Task: estimate the r²SCAN result for a (100) surface slab of Pt4In (film thickness ~9 Å, {310}-oriented with respect to the parent cubic axes, Ni in place of the outermost Pt) (remark: doubtful).
Answer: E_vac − E_F 4.59 eV

Q: What does GGA-PBEsol give for a neutral nitrogen vacancy defect (Vac_N) (site 1 of 2) in Ga6N2P3As (P3m1, No. 156) (calculated in a cell of 36 atoms) (remark: doubtful)?
A: The M_tot per cell is 0.373 μ_B and the largest single-site spin moment (m_max) is 0.029 μ_B.

Task: estimate the r²SCAN result for Cr2Mn3Al (P4/mmm, No. 123) (remark: without LO-TO splitting).
Answer: ω_max(Γ) 391 cm-1

Q: What does r2SCAN+rVV10 give for a cadmium dopant on a scandium site (Cd_Sc) in Sc2In2GaN5 (Immm, No. 71) (on 1 of 6 sublattice sites)?
A: The theoretical maximum bandgap in the neighbourhood of the Fermi energy is 1.176 eV and the theoretical electronic gap between occupied and empty levels is 0.000 eV.

Task: estimate the r²SCAN result for Hf2NiC (001) (Cmcm, No. 63) (slab thickness = 10.1 Å).
Answer: specific surface energy 2.65 J/m²

Q: What does r²SCAN give for Cs2RhF4Cl2 (100) (I4/mmm, No. 139) (slab thickness = 6.9 Å)?
A: The specific surface energy is 0.16 J/m².

Task: estimate the PET-OMat-S (machine-learned potential) result for a neutral cobalt-on-germanium antisite defect (Co_Ge) in Co2Ge (P4/nmm, No. 129) (24-atom host supercell, Co-rich regime).
Answer: E_form 0.98 eV

Q: What does B1WC give for a silicon dopant on a boron site (Si_B) in LiCa4B3N6 (Im-3m, No. 229) (on 1 of 6 sublattice sites)?
A: The theoretical maximum bandgap in the neighbourhood of the Fermi energy is 1.417 eV, the theoretical electronic gap between occupied and empty levels is 1.417 eV, the M_tot per cell is 1 μ_B and the largest single-site spin moment (m_max) is 0.149 μ_B.